BEEF-vdW on rev-vdW-DF2 geometries run on bare Ni(111), ordered monolayer of the carboxylic acid C3H6O2 (R-COOH → RCOO* + ½ H2, R = ethyl), 3.85 molecules per nm², 1 per cell (remark: not checked against measurements; uncertain by about 0.2 μB) finished: adsorption-induced change in the spin magnetic moment of the ferromagnetic slab = 0.1 μB per molecule
rev-vdW-DF2 run on the reaction CH3CH(CH3)OH* → CH3CH(CH2)OH* + H* on Ru(0001) precovered with 5.9 CH3 per nm², 1.02 nm² cell (remark: this method missed its lab check on clean surfaces' barriers; any barrier to entering the layer is left out) finished: ETS − E(gas-phase reactant) = 0.29 eV
transition-state theory on rev-vdW-DF2//r2SCAN+rVV10 run on hydroxylated α-cristobalite SiO2(101) with 4.9 single silanols per nm², reaction O-Ni(iPr-amd)* + H2O + H2O → O-Ni(OH)* + HiPr-amd + H2O (co-reactant's ligand exchange; following O-H* + Ni(iPr-amd)2 → O-Ni(iPr-amd)* + HiPr-amd; the grafted Ni is bonded to one O and one OH of the surface; iPr-amd = N,N'-diisopropylacetamidinato), 1.63 nm² simulation cell (remark: r2SCAN+rVV10 missed its lab check on barriers; a higher saddle may lie on the way; a spin crossing wasn't calculated; the products lie above the transition state; the reference surface isn't in its lowest form; the reference surface relaxed to a lower form) finished: log10(k/s⁻¹) from the adsorbed state at 100 °C = -1.3, log10(k/s⁻¹) from the adsorbed state at 200 °C = 1.8, log10(k/s⁻¹) from the adsorbed state at 300 °C = 3.8, log10(k/s⁻¹) from the adsorbed state at 400 °C = 5.2
optB88-vdW//rev-vdW-DF2 run on CHC adsorbed on the η2-phase CuAl (001) surface, Al/Cu-terminated, in the b < c < a cell setting, periodic surface cell of 1.23 square nanometres (remark: not checked against measurements; the surface itself rearranges) finished: adlayer formation energy per adsorbate at 4.1/nm², with gaseous CH4 and H2 as reference states = 3.52 eV, adlayer formation energy per adsorbate at 5.7/nm², with gaseous CH4 and H2 as reference states = 3.52 eV, adlayer formation energy per adsorbate at 8.1/nm², with gaseous CH4 and H2 as reference states = 3.63 eV, adlayer formation energy per adsorbate at 9.7/nm², with gaseous CH4 and H2 as reference states = 3.72 eV, adlayer formation energy per adsorbate at 10.6/nm², with gaseous CH4 and H2 as reference states = 3.78 eV